Simulation summary

CAM-B3LYP+SOC gives Sn5SSe2Te2 (I4mm, No. 107) a volume of 31.5 Å³ per atom. LDA predicts that SrRh2P2 (P3221, No. 154) has a volume of 17.8 Å³ per atom. r2SCAN+SOC predicts that HfFe5 (F-43m, No. 216) (under 7.5 GPa) has a density of states within about 0.2 eV of the Fermi level of 0.377 states/eV per atom, a largest spin moment on one atom of 3.013 μB and a largest orbital moment on one atom, in size of 0.044 μB. SG4 gives AgYAl4 (Immm, No. 71) a volume of 18.9 Å³ per atom. PBEsol+DMFT predicts that MnCo (P-6m2, No. 187) has a largest lasting moment of a d shell in the paramagnet of 0.551 μB, a largest instantaneous moment of a d shell of 2.142 μB and a mass enhancement of the quasiparticles of 1.601. MACE-MPA-0 (machine-learned potential) gives PbSnSSe (P2/m, No. 10) a lowest optical phonon at the zone centre (negative if imaginary) of -73.45 cm⁻¹. HSE06 gives BePb3S4 (C2/m, No. 12) (remark: without LO-TO splitting) a highest zone-center phonon frequency of 961 cm⁻¹. Stillinger-Weber (force field) gives Zn2CdHgS3Se (Pm, No. 6) (+2.4% (001) biaxial strain, out-of-plane dimension fixed) an energy relative to the unstrained cell of 13.40 meV/atom and a mean in-plane stress, positive in tension of 3.734 GPa. BEEF-vdW predicts that MgHg6Te7 (R3m, No. 160) has a computed band gap of 0.00 eV. MACE-MPA-0 (machine-learned potential) gives Pb3WO6 (C2/m) a volume of 16.4 Å³ per atom. LDA gives Hg4SSe3 (R3m, No. 160) a formation energy of -0.20 eV per atom. r2SCAN+D4 predicts that CaAl2Cu4 (I4/mmm, No. 139) (with the lattice vectors of CaMg2Cu4) has a density of states within about 0.2 eV of the Fermi level of 0.318 states/eV per atom. BLYP gives KSnH (Ama2, No. 40) a volume of 30.6 Å³ per atom. optB86b-vdW+U predicts that MgGa4P4S (R3m, No. 160) has a computed band gap of 1.27 eV. SOGGA gives TiZn2Si (P4/mmm, No. 123) ((001) in-plane biaxial strain of -2%) (remark: without LO-TO splitting) a highest zone-center phonon frequency of 384 cm⁻¹. PBEsol gives Ta2NbC2Si (I4mm, No. 107) a density of states within about 0.2 eV of the Fermi level of 0.284 states/eV per atom, a shear modulus (Hill average) of 109.4 GPa, a Young's modulus (Hill average) of 280.3 GPa, an elastic constant C11 of 414.8 GPa, an elastic constant C12 of 191.3 GPa and an elastic constant C13 of 108.0 GPa.